First-principles data

compound  space group  system  method  remark  result  lab value
FrRbMnF5  Pmmm  -  HSE06  -  computed band gap 4.19 eV  -
CaPdBN  P4/nmm  -  r²SCAN  -  a-axis length 3.770 Å; c lattice constant 7.608 Å; crystallographic density D<sub>x</sub> 5.261 g/cm3; mean nearest-neighbour (NN) spacing 1.845 Å; shortest B–neighbor distance in the first coordination shell 1.364 Å; distance from B to its farthest first-shell neighbor 1.364 Å  a = 3.774, c = 7.609 Å (tetragonal)
Ge4SPoTe2  Fmm2  +2.4% biaxial strain in the (001) plane  r²SCAN  -  strain-induced change in total energy 7.207 meV/atom; mean in-plane stress σ<sub>∥</sub> (positive = tensile) 1.746 GPa  -
SrPbHf2O6  Imm2  -  PBEsol  -  lowest zone-center optical phonon frequency (negative if imaginary) 39.37 cm⁻¹; onset of the high-absorption region (α ≥ 10/μm) 3.873 eV; reflectivity R(λ = 589 nm) 17.96 %; index of refraction n for 589 nm light 2.471; extinction coefficient κ (λ = 589 nm) 0.000; index of refraction n for 193 nm light 2.251  -
RuCs₂Cl₅Br  I4mm  +0.75% uniaxial strain along [100]  PBEsol+DMFT  -  largest long-lived d-shell local moment in the paramagnetic state 1.754 μB; maximum short-time (τ = 0) d-shell moment 2.136 μB  -
NpCuPO  P4/nmm  +0.8% axial strain in the [001] direction  PBEsol  -  magnetic moment 0.76 μB per atom  -
C<sub>22</sub>H<sub>24</sub>Se<sub>4</sub>  P-1  fixed C<sub>22</sub>H<sub>24</sub>S<sub>4</sub> cell  LDA  -  computed direct band gap 1.254 eV  -
intermetallic MnNiZn<sub>2</sub>  I4/mmm  under an applied pressure of 3 GPa  HISS  doubtful: it relaxed to a cell whose proportions differ from the given one's by over 8%  magnetic moment 1.17 μB per atom  -